At the r2SCAN meta-GGA level, AuCuRb2I4Br2 in Fmmm, #69 (remark: doubtful: the cell and its end members may not have kept one structure) shows an energy of mixing from Rb2CuAuI6 and Rb2CuAuBr6 in the I4/mmm structure of 14.91 meV/atom.